First-principles data

crystal & space group & system & method & remark & result \\
\hline
ZrN & Fm-3m & dissolved Ga, rich limits set by the pure elements or spontaneous vacancies, ignoring other compounds & RPBE on r²SCAN geometries & the same calculation in r2SCAN missed its lab check & activation energy for N-vacancy-mediated diffusion at equilibrium under Zr-rich conditions, referenced to the most stable site 2.81 eV; equilibrium E$_a$ for N-vacancy-assisted diffusion from the ground-state site, N-rich 8.09 eV \\
Ge(111), with one H on each top Ge atom & - & O atom (in ClMoO2; bonded to Mo; one of 2 alike) of the adsorbed product of the step Ge-H* + MoO2Cl2 → Ge-MoO2Cl* + HCl, coverage 0.80 per nm² & r²SCAN+rVV10 & the product may have lower forms & O–Mo bond length 1.69 Å; perpendicular height above the outermost heavy atom of the adsorbate-free substrate 2.9 Å \\
H at an interstitial site in amorphous In-Ga-Sn oxide (In:Ga:Sn = 4:1:1 at. ratio) & - & 155-atom sample no. 2, Fermi level at the conduction band minimum, against ½H2 & DD-PBE0 & a learned potential made the glass; not checked against measurements; includes a lasting rearrangement of the glass & E$_{form}$ at the most stable site (OH beside 2 trapped e⁻, q = -1) -0.75 eV \\
cubic yttrium oxide & No. 206 & Ge$_{\mathrm{Y}}$-N$_{\mathrm{O}}$, charge -1, spin 1/2, on the Y site with 6 O at a mean 2.28 Å, about C1 symmetry, nucleus: O with 1 Ge at 1.95 Å and 3 Y at 2.31 to 2.48 Å, 1.95 Å from the atom with the most spin & hybrid DFT (HSE06) & this charge is never the stable one & isotropic ¹⁷O hyperfine constant A$_{iso}$ -79.2 MHz; electron–nuclear dipolar coupling constant T for ¹⁷O (A∥ = A$_{iso}$ + 2T) -15.1 MHz; eQV_zz/h at the ¹⁷O nucleus -4.96 MHz; EFG asymmetry parameter η 0.07; local spin population from Voronoi analysis 0.101 electrons; N$_s$↑ − N$_s$↓ in the atom's PAW sphere 0.009 electrons \\
inward F diffusion step at the Ti$_5$Si$_3$(0001) surface terminated by Si and Ti & - & the most weakly bound atom of an adsorbed layer of 4.2 F atoms/nm² (2 per cell), with the others left on the surface, from its most stable site up to 2.15 Å deep to that 2.15 to 4.3 Å deep & r²SCAN+rVV10 on rescaled rev-vdW-DF2 geometries & not checked against measurements; the slab may have a lower magnetic state; run without spin, though it may be magnetic & overall energy barrier without zero-point correction 1.79 eV \\
HfZrO$_4$ (HZO) & No. 7 & F$_{\mathrm{O}}$-La$_{\mathrm{Zr}}$, polar orthorhombic phase, Hf and Zr in alternate (001) planes, charge +1, spin 1/2, on the O site with 2 Hf and 1 Zr at a mean 2.11 Å, about C1 symmetry, nucleus: O with 1 O at 2.07 Å, 2 Hf at 2.20 to 2.33 Å and 2 Zr at 2.21 to 2.26 Å, 2.07 Å from the atom with the most spin & DD-PBE0 on HSE06 geometries & a lower, rearranged state exists & isotropic ¹⁷O hyperfine constant A$_{iso}$ -68.0 MHz; electron–nuclear dipolar coupling constant T for ¹⁷O (A∥ = A$_{iso}$ + 2T) -65.2 MHz; eQV_zz/h at the ¹⁷O nucleus -6.37 MHz; local spin population from Voronoi analysis 0.399 electrons \\
bare TiN(100) surface & - & B atom (in BCl2; bonded to 2 Cl, and to N and Ti of the surface) of the adsorbed product of the step BCl3 → BCl2* + Cl*, coverage 0.86 per nm² & r²SCAN ΔSCF on r²SCAN+rVV10 geometries & its lab check passed, but had no case like this; the product may have lower forms & B 1s core-level binding energy relative to E$_F$ (calibrated against one experimental peak) 190.45 eV \\
wurtzite AlN & P63mc & Y on Al's site next to a vacancy of Al, charge 0, spin 3/2, about Cs symmetry, nucleus: Al with 4 N at 1.87 to 1.88 Å, 1.88 Å from the atom with the most spin, mean of 2 alike & PBEsol on HSE06 geometries & the isotropic part lacks core polarization & a$_{iso}$(²⁷Al) -7.92 MHz; ²⁷Al dipolar hyperfine coupling b (A$_∥$ = a$_{iso}$ + 2b) 0.35 MHz \\
3C-SiC & F-43m & interstitial Pt, charge +2, no free-carrier scattering & PBEsol (partly with r²SCAN force constants) + T-matrix and Boltzmann transport & the same calculation in r2SCAN missed its lab check on dopants that give free carriers; the defect's scattering is probably a little low; may not be converged in the phonon mesh; rough, as it's largely extrapolated to long waves; from a small supercell, whose images affect the defect strongly & lattice thermal conductivity κ$_L$ (300 K, 1e21 defects/cm³) 30.1 W/(m·K) \\
Mo(CO)6 adsorbed on Si(100)-(2×1), with one F on each dimer atom & - & coverage 0.85 per nm², intact & rev-vdW-DF2//r²SCAN+rVV10 & not checked against measurements & adsorbate binding energy E$_b$ (more negative = stronger binding) -0.50 eV \\
uncharged 180° domain wall in a CuInP2S6-type monolayer of CuGaP2S6 & - & started between two rows of mobile ions, two walls per 4 cells & DFT (LDA) & not checked against measurements; the wall may be at a saddle, and functionals differ widely & domain-wall energy per unit length (negative when stripes are favoured) -9.97 meV/Å; domain-wall width from the steepest row-to-row gradient 5.1 Å; ratio of the peak polar displacement between domain walls to that of the monodomain layer 1.01 \\
gaseous ZrCl2(NEtMe) & - & name: dichloro(ethylmethylamido)zirconium & G0W0@ωB97X-D3(BJ)//ωB97X-D3(BJ) & not checked against measurements & electron binding energy of occupied level 13, numbered downward from the highest with degenerate levels taken together 16.2 eV; electron binding energy of occupied level 14, numbered downward from the highest with degenerate levels taken together 16.4 eV; electron binding energy of occupied level 15, numbered downward from the highest with degenerate levels taken together 19.9 eV; electron binding energy of occupied level 16, numbered downward from the highest with degenerate levels taken together 21.9 eV; electron binding energy of occupied level 17, numbered downward from the highest with degenerate levels taken together 24.0 eV; electron binding energy of occupied level 18, numbered downward from the highest with degenerate levels taken together 24.5 eV \\
gaseous Mo(OH)3F3 & - & - & ωB97X-D3(BJ) & - & μ 2.48 D \\
(0001) surface of β-Si$_3$N$_4$ bearing 6.0 NH$_2$ and 6.0 NH per square nanometer & - & band of the Si-N stretch of NH2 bonded to Hf and Si (the higher in wavenumber of 2 such; one mode per cell) at the reacting site before the step N-HfCl2(NH2)* + NH3 → N-HfCl(NH2)2* + HCl (earlier: HfCl4 binds at N-H and loses Cl as HCl, then NH3 replaces the grafted group's Cl with NH2, releasing HCl), 1.5 nm² cell & DFT (PBEsol) & - & ⟨d⟩ of the stretching bonds 1.742 Å \\
gaseous Ge(OH)(Me-amd) & - & name: (N,N'-dimethylacetamidinato)(hydroxo)germanium & G0W0@ωB97X-D3(BJ)//ωB97X-D3(BJ) & - & electron binding energy of occupied level 7, numbered downward from the highest with degenerate levels taken together 13.5 eV; electron binding energy of occupied level 8, numbered downward from the highest with degenerate levels taken together 13.9 eV; electron binding energy of occupied level 9, numbered downward from the highest with degenerate levels taken together 14.5 eV; electron binding energy of occupied level 10, numbered downward from the highest with degenerate levels taken together 14.7 eV; electron binding energy of occupied level 11, numbered downward from the highest with degenerate levels taken together 14.8 eV; electron binding energy of occupied level 12, numbered downward from the highest with degenerate levels taken together 15.1 eV \\
diffusion of the Si self-interstitial along the (113) twin boundary in C54 TiSi2 & - & with a the shortest axis and c the longest & RPBE & not checked against measurements & migration energy barrier in the [1$\bar{1}$0] direction 0.69 eV; migration barrier in the plane, perpendicular to [1$\bar{1}$0] 0.86 eV; lowest activation energy for migration along the boundary minus that in the bulk 0.60 eV; migration barrier in the easiest direction minus the bulk's, plus the segregation energy -1.20 eV \\
Si vacancy near the SiO$_2$/relaxed Si$_{0.5}$Ge$_{0.5}$(001) interface & - & 4.9 Å into the Si0.5Ge0.5 from interface 2, at a site bonded to 2 Ge + 2 Si & hybrid DFT (HSE06) & one site in one model; a metastable level; a nearby site is lower; a lower state of another sort isn't counted; this method missed its lab check & 0/-1 trap level above the Si$_{0.5}$Ge$_{0.5}$ valence band edge 0.56 eV; E$_C$ − E$_t$ (0/-1, Si$_{0.5}$Ge$_{0.5}$) 0.37 eV; (0/-1) charge transition level above the a-SiO$_2$ VBM 4.81 eV; E$_{CBM}$(a-SiO$_2$) − ε(0/-1) 2.66 eV \\
am-In$_2$O$_3$ & - & O atom (bonded to 3 In at 2.08 to 2.23 Å), defect-free, quenched sample 7 & r²SCAN with semicore states & such values missed their lab check; a learned potential made the glass & NQCC C_Q for ¹⁷O -3.46 MHz \\
zincblende SiGe & No. 216 & Ta$_{\mathrm{Si}}$ defect, an ordered alloy, charge 0, spin 1/2, about D2d symmetry, nucleus: Ge with 3 Si at 2.39 to 2.40 Å and 1 Ta at 2.53 Å, 2.53 Å from the atom with the most spin, mean of 4 alike & r²SCAN on HSE06 geometries & - & local spin population from Voronoi analysis 0.015 electrons \\
metal-insulator-metal stack (monoclinic HfO$_2$(001), Ti$_3$AlC(001) electrodes) & - & O atom (bonded to 3 Hf at 2.01 to 2.22 Å; 2.9 Å from the defect's centre; 4.8 Å into the monoclinic HfO2(001) from the electrode's outer plane) at Cl on O's site (2.2 Å into the monoclinic HfO2(001) from the electrode's outer plane) in a stack & PBEsol ΔSCF on r²SCAN geometries & atoms' shifts narrowly missed their lab check; one small model of the interface; the stack's own moments are left out; the oxide's binding energies are probably too high & O 1s BE (vs. E$_F$, calibrated to one measured line) 531.45 eV \\
amorphous gallium-zinc oxide (5:1 Ga:Zn) & - & O atom (neighbours Ga at 1.82 Å (which has 3 O), Zn at 1.93 Å (5 O), Ga at 2.00 Å (5 O); 3.63 Å from the defect) at an O vacancy holding one H (charge 0; as H on metal; the missing O was bonded to 3 Ga; nearest metals Ga at 1.8 Å, Ga at 1.9 Å, Ga at 2.5 Å, Ga at 3.0 Å and Zn at 3.0 Å) & LAK on r²SCAN geometries & a learned potential made the glass; this form is never the stable one in HSE06 & N$_s$↑ − N$_s$↓ in the atom's PAW sphere 0.004 electrons; on-site p spin magnetisation within the PAW radius 0.057 electrons \\
amorphous InGaZnO_x (In/Ga/Zn molar ratio 1/1/4) & - & Zn atom (bonded to 4 O at 1.97 to 2.01 Å), defect-free, quenched sample 5 & r²SCAN with semicore states & such values missed their lab check; a learned potential made the glass & ⁶⁷Zn quadrupolar coupling constant C_Q -11.4 MHz \\
TaSi$_2$ (tantalum disilicide) & No. 180 & suspended (10$\bar{1}$0)-oriented film, 0.78 nm in thickness,, 11 atomic layers, both faces Si-terminated and cut 0.66 Å above the next Si layer & DFT (r2SCAN) & - & density of states at the Fermi level 0.377 states/(eV atom) \\
reaction of Ti(CH$_3$)(NH$_2$)Cl$_2$ with NH$_3$ to form Ti(CH$_3$)(NH$_2$)$_2$Cl and HCl in the gas phase & - & - & transition-state theory with Eckart tunneling on ωB97M-V//ωB97X-D3(BJ) & this method missed its lab check on rates & log10(k$_∞$/k$_{coll}$) at 100 °C -13.4; log10(k$_∞$/k$_{coll}$) at 200 °C -11.5; log10(k$_∞$/k$_{coll}$) at 300 °C -10.2; log10(k$_∞$/k$_{coll}$) at 400 °C -9.3 \\